{"formula": "Ba₃Ga₅", "sg": "P6₃/mmc", "xc": "DFT-r2SCAN", "NN Ga–Ga separation [Å]": 2.60, "first-neighbor distance r(Ba–Ga) [Å]": 3.41}
{"formula": "Cs3K2UO6", "sg": "C2/m", "xc": "DFT-r2SCAN", "first-neighbor distance r(U–O) [Å]": 2.07, "first-neighbor distance r(K–O) [Å]": 2.76, "first-neighbor distance r(Cs–O) [Å]": 2.93}
{"formula": "LaNi₅Si₃", "sg": "Cmcm", "xc": "DFT-r2SCAN", "first-neighbor distance r(Ni–Si) [Å]": 2.22, "first-neighbor distance r(La–Si) [Å]": 3.15}
{"formula": "YAu₆Al", "sg": "C2/m", "xc": "DFT-r2SCAN", "first-neighbor distance r(Au–Al) [Å]": 2.59, "first-neighbor distance r(Y–Au) [Å]": 2.88}